Simulation summary

Within MACE-MPA-0 (machine-learned potential), BaScSn (P4/nmm) is found to have a lowest zone-center optical phonon frequency (negative if imaginary) of 57.20 cm-1.

The neutral carbon vacancy (site 1 of 2) in C3CoS6Ta6 (C2/m) (32-atom host supercell, chemical potentials taken from the elemental phases) was studied in PET-OMat-S (machine-learned potential), where its energy of formation equals 1.43 eV.